Computed values

Formula; Space group; Case; Theory; Smallest nearest-neighbour separation between yttrium atoms [Å]; Minimum Y–Al nearest-neighbor distance [Å]; Smallest nearest-neighbour separation between aluminum atoms [Å]
Al3Y; P63/mmc; randomly placed Al vacancies, 6.2 per 100 lattice sites, or 8% of the Al sites; GGA-PBEsol; 4.04; 2.96; 2.67